Simulation summary

Q: What does r2SCAN+rVV10 give for Sr₂TiO₄ in the Ruddlesden-Popper structure ((001) film at +0.5% biaxial strain, space group I4/mmm, the ideal Ruddlesden-Popper cell's axes a ≤ b) (remark: not checked against measurements)?
A: The lattice constant a is 3.895 Å, the lattice constant b is 3.895 Å, the lattice constant c is 12.515 Å, the volume per formula unit is 94.95 Å³ and the mean bond angle at the anions that join octahedra is 180.0 degrees.

Task: estimate the PBEsol result for rock-salt GaN co-doped with 12.5 at.% Zn and 12.5 at.% Zr (cation basis) (stress-free, one quasi-random Ga36Zn6Zr6N48 cell) (remark: not checked against measurements).
Answer: lattice constant a 4.294 Å

Q: What does r2SCAN+rVV10 give for SrHfO₃ perovskite (2 Sc_Hf + 1 O vacancy per 8 f.u.) (lowest arrangement found, stress-free, space group Pm, pseudocubic axes a ≤ b ≤ c) (remark: not checked against measurements)?
A: The lattice constant a is 4.061 Å, the lattice constant b is 4.070 Å, the lattice constant c is 4.079 Å, the volume per formula unit is 67.42 Å³, the mean bond angle at the anions that join octahedra is 158.0 degrees and the largest deviation of a cell angle from 90° is 0.2 degrees.

Q: What does r2SCAN+rVV10 give for perovskite SrSnO3 ((111) film at +2% biaxial strain, space group P21/c, pseudocubic axes a ≤ b ≤ c) (remark: not checked against measurements)?
A: The lattice constant a is 4.070 Å, the lattice constant b is 4.070 Å, the lattice constant c is 4.076 Å, the volume per formula unit is 67.47 Å³, the mean bond angle at the anions that join octahedra is 158.0 degrees and the largest deviation of a cell angle from 90° is 1.4 degrees.